GaN(10-10) whose top Ga and N atoms carry one OH and one H respectively, after Cl has displaced 2.0 OH per nm², reaction OH(surface) + 1/2 Cl2(g) → Cl(surface) + 1/2 O2(g) + 1/2 H2(g), lateral cell area of 0.99 nm² by rev-vdW-DF2//r²SCAN+rVV10 (remark: not checked against measurements) -> average reaction energy from zero to this coverage 1.05 eV